CoPd [Cmcm], (061) surface by DFT-r2SCAN -> specific surface energy 1.77 J m⁻²
Sc$_5$C$_2$ [P6$_3$/mmc, hexagonal] by DFT-r2SCAN -> crystallographic density D$_x$ 3.15 g cm⁻³, decomposition energy ΔE$_d$ (compound minus competing phases) 8 meV per atom, E$_{coh}$ 5.54 eV/atom, density of states at the Fermi energy 0.50 per eV per atom
W2MoO7 [P21] by r2SCAN+U+rVV10 (remark: the magnetic order is undecided) -> maximum local magnetic moment 1.69 μB, saturation magnetization 0.40 T, spin polarization ratio at the Fermi energy (absolute value) 100 %, ferromagnetic stabilization energy relative to the lowest competing magnetic order 1 meV per magnetic atom
Nb$_3$Te (110) surface [Pm$\bar{3}$n, cubic] by DFT-r2SCAN -> specific surface energy 1.59 J m⁻²
CuMgNi$_2$O$_4$ [I4/mcm, tetragonal] by r2SCAN+U -> largest altermagnetic splitting between spin-up and spin-down bands 0.82 eV, average altermagnetic (AM) splitting of opposite-spin bands 0.273 eV, energy gain of the most stable altermagnetic configuration over the lowest non-altermagnetic one 13.5 meV per magnetic atom
CsMg(BF$_4$)$_3$ [R$\bar{3}$c, rhombohedral] by G0W0@r2SCAN, before the exciton -> calculated fundamental gap from G0W0 without electron–hole interaction 13.51 eV
SiTe2Se2 [P1] by r2SCAN+rVV10 -> crystallographic density D$_x$ 4.82 g cm⁻³, decomposition energy ΔE$_d$ (compound minus competing phases) 14 meV per atom, E$_{coh}$ 3.33 eV/atom
Gd$_6$WO$_{12}$ [R$\bar{3}$, rhombohedral] by DFT-r2SCAN -> stabilisation energy of spiral magnetic order with respect to the lowest-energy collinear order 0.0 meV per magnetic atom, canting angle from collinear alignment of the spin spiral's closest spins that rotate relative to each other 0.00 °, spin-spiral rotation angle per unit length 0 ° per nm